We ran r2SCAN meta-GGA on Na2Ca3Ta2O9 (R32) and found that its shear modulus μ is 46.2 GPa, its tensile modulus is 114 GPa, its Poisson's ratio ν is 0.23, its mass per unit volume is 4.98 g/cm^3, its bulk modulus is 64.7 GPa and its universal anisotropic index is 0.84.